- LiCaGaAs2 (P3m1), (11-20) surface, 8.3 Å film: DFT-LDA E_vac − E_VBM 4.30 eV
- rhombohedral GaAlAsSb (R3m), (11-20) surface, slab thickness = 10.6 Å: DFT (PBE) E_vac − E_VBM 4.83 eV